PBEsol ΔSCF on r²SCAN+rVV10 geometries predicts that a C atom (bonded to 3 H and C; one of 2 alike) of gaseous ethane (C2H6) (isolated gas-phase molecule) has a C 1s CEBE (vs. vacuum, calibrated to one measured line) of 290.76 eV and a C 1s binding energy shift relative to C bonded to 4 H in gas-phase CH₄ of -0.08 eV. RPBE//rev-vdW-DF2 gives the reaction Me-amd* + O* → CH3NC(CH3)NCH2* + OH* on Ru(10-11) (Me-amd: N,N'-dimethylacetamidinate) (remark: not checked against measurements) a surface reaction energy ΔE, each adsorbate in its own cell of 0.22 eV. B3LYP-D4/C-PCM predicts that the first intermediate in the aqueous cleavage of the Si-N bond of Si(OH)2-NH in the ring Si(OH)2NH(SiH2NH)3 (a cluster model of silicon nitride) by water (helped by H3PO4) (3 further explicit waters, etchant at 1 mol/L, associative path; at this point: adduct) has a Si–N(leaving group) distance of 1.964 Å. DFT-r2SCAN predicts that C on the O site in rutile stannic oxide (charge +2, C1 symmetry, local vibrational mode: the highest of 3, mainly a stretch of O-C) (remark: its lab check passed, but had no case like this) has a ¹²C→¹³C isotope shift of the harmonic frequency for the defect's C atom of -35.0 1/cm and a change in harmonic vibrational frequency on ¹⁸O labelling of one ¹⁶O lying 1.27 Å from the C of the defect of -26.2 1/cm. rev-vdW-DF2 predicts that CoH(PF₃)₃/CoSi₂(111) (Si-terminated) has a Bader charge on the adsorbate (net) of -0.39 e, a ΔWF on adsorption, 1.49 nm² per adsorbate of 0.18 eV and a top harmonic vibrational frequency of the adsorbed species of 1167 1/cm. rev-vdW-DF2 predicts that Ni in place of one Si atom 3.0 Å below the Co/Si-terminated CoSi(100) surface (remark: this method missed its lab check on pure metals) has a segregation energy relative to the equivalent site 4.4 Å below the surface (negative if this site is favored) of 0.00 eV. transition-state theory on r²SCAN+rVV10 predicts that the reaction ethanedithiol → C2H5S2* + H* (by S-H scission, opening one of the surface's Si-O bonds; ethanedithiol = 1,2-ethanedithiol) on a-SiO₂ (4.1 OH/nm²) (1.45 nm² supercell, gas pressure 10 Pa) (remark: this method missed its lab check on sticking probabilities; one patch of a glass that a learned potential made; the product can fall back, so it assumes a further step that takes 1 s; the slab has a lower form) has a log10 of the net rate per site in s⁻¹ at 150 °C, ignoring competing reactions of -9.1, a log10 of the net rate per site in s⁻¹ at 250 °C, ignoring competing reactions of -10.0, a log10 of the net rate per site in s⁻¹ at 350 °C, ignoring competing reactions of -10.6 and a log10 of the net rate per site in s⁻¹ at 450 °C, ignoring competing reactions of -10.9. r²SCAN+rVV10 predicts that the band of the Si-Si stretch of SiH3 bonded to Si (mixed with the motion of the slab's own bonds; one mode per cell) at the reacting site after the step SiH4(g) → SiH3* + H* (at the two atoms of one dimer (bare Si and bare Si)) on clean Si0.5Ge0.5(001)-2×1 (simulation cell of 2.5 nm²) (remark: not checked against measurements; this method's intensities are noisy on Si and Ge, and weak ones by twofold or more; the product may have lower forms) has an IR intensity per cell with the field normal to the surface of 0.2 km/mol. CCSD(T)//PBE0-D3(BJ) predicts that the gas-phase reaction Zr(iBu)(OMe)3 → Zr(OMe)3 + iBu (remark: not checked against measurements) has a bond dissociation energy at 298 K (as an enthalpy) of 283.9 kJ mol⁻¹. ωB97M-V//PBE0-D3(BJ) gives the gas-phase reaction Sn(OtBu)4 → Sn(OtBu)3 + OtBu (remark: not checked against measurements) a bond dissociation energy at 298 K (as an enthalpy) of 331.6 kJ mol⁻¹, a Gibbs free energy change of the reaction at 298 K and 1 bar of 269 kJ mol⁻¹, a Gibbs free energy change of the reaction at 500 K and 1 bar of 224 kJ mol⁻¹ and a Gibbs free energy change of the reaction at 700 K and 1 bar of 179 kJ mol⁻¹. DFT-r2SCAN predicts that P21/c-ZrO₂ (on a (001) polar-phase template at +1% epitaxial strain, each phase in its own minimum-energy orientation) (remark: not checked against measurements) has a direction-averaged clamped-strain static permittivity of 21.1, an out-of-plane static permittivity at fixed strain, long axis along the film normal and twofold axis in plane of 17.3, a one third of the trace of the optical dielectric tensor of 4.89, a lowest principal low-frequency permittivity at constant strain, electronic plus ionic of 17.0, a middle principal static relative permittivity at fixed strain of 22.9 and a highest principal component of the static clamped-strain permittivity of 23.3. r²SCAN+rVV10 predicts that a (111) superlattice of perovskite SrTiO3 and LaAlO3 (2 and 2 cation planes in turn, stress-free, space group R3, pseudocubic axes a ≤ b ≤ c) (remark: not checked against measurements; functionals give different space groups) has a lattice parameter a of 3.839 Å, a b-axis length of 3.839 Å, a length of lattice vector c of 3.839 Å, a cell volume per formula unit of 56.59 Å³ and an avg. ∠M–X–M (X = anion linking MX₆ octahedra) of 170.5 °. HSE06 on r²SCAN+rVV10 geometries predicts that AbA BaB AbA BaB AbA-stacked 5-layer MoS₂ (stacking written from the bottom layer up, anion sites capitalized) (remark: not checked against measurements) has a theoretical band gap of 1.55 eV. r²SCAN+rVV10 gives the band of the bend of SiH bonded to three Si (8 modes per cell) at the reacting site after the step Si-H* + MoCl5 → Si-MoCl4* + HCl on H/Si(100)-(2×1) at 1 ML coverage (one H on each dimerized Si) (simulation cell of 1.2 nm²) (remark: the product may have lower forms) an ω_harm (lowest mode of the band) of 595 1/cm and a harmonic frequency ω of the band's highest-frequency mode of 651 1/cm. r²SCAN with HSE06 band edges predicts that Er on the Al site in aluminium arsenide (dopant-favourable growth limit, (Δμ_Er, Δμ_Al) = (-3.52, -1.25) eV with respect to the elements) (remark: the defect may not keep this charge in a larger cell; the guest's 4f shell is frozen; not checked against measurements) has a defect formation energy ΔHD,q (q = -1, EF = EV) of 4.68 eV. DFT-r2SCAN gives Ag on Cu's site in CuAl2 (I4/mcm) a net Bader charge of silver of -2.22 e, a local magnetic moment on Ag of 0.0 μB, a relaxation volume of 9.0 Å³, a minimum Ag-Cu distance of 2.47 Å and a minimum Ag-Al distance of 2.64 Å.